DFT-r2SCAN predicts that monoclinic K2SbOF5 in P21/m has a magnetic moment of 0.00 μB per atom.
r2SCAN+rVV10 predicts that trigonal La3Os4Ir2 in P-3m1 has a magnetic moment of 0.00 μB per atom.
DFT-r2SCAN gives orthorhombic Cr2GeO6 in Pmn21 (remark: the magnetic order is undecided) a magnetic moment of 0.44 μB per atom.
DFT-r2SCAN predicts that SrCu2Ga in R-3m has a magnetic moment of 0.00 μB per atom.
DFT-r2SCAN gives cubic Tm15Co20Ni13 in F-43m (remark: 4f moments left out) a magnetic moment of 0.51 μB per atom.
HSE06+D3 predicts that Cu2BeSnTe4 in I-4 has a magnetic moment of 0.00 μB per atom.
DFT-r2SCAN predicts that monoclinic K9Al3H4F14 in P21/c has a magnetic moment of 0.00 μB per atom.
DFT-r2SCAN predicts that antiperovskite Rb3AuO in Pm-3m has a magnetic moment of 0.00 μB per atom.
DFT-HSE06 predicts that tetragonal calcium dihydride (CaH2) in P42/mnm has a magnetic moment of 0.00 μB per atom.
DFT-r2SCAN predicts that tetragonal DyAu2Al2 in P4/nmm (remark: 4f moments left out) has a magnetic moment of 0.00 μB per atom.
r2SCAN+rVV10 gives trigonal CsBa6TiRu4O18 in P3m1 a magnetic moment of 0.00 μB per atom.
DFT-r2SCAN gives rhombohedral Ti3Au2N2 in R-3m a magnetic moment of 0.17 μB per atom.